Computed values

orthorhombic Pb2BiInTeSe3 (Pmmm)
functional: r2SCAN+rVV10
bulk modulus: 54 GPa

tetragonal Fe4CoPt2Ga (P4/mmm)
functional: DFT (r2SCAN)
bulk modulus: 185 GPa

monoclinic LiAg2F6 (C2/c)
functional: DFT (r2SCAN)
bulk modulus: 60 GPa

monoclinic K4Fe3GaO8 (P2_1/c)
functional: r2SCAN+U
bulk modulus: 59 GPa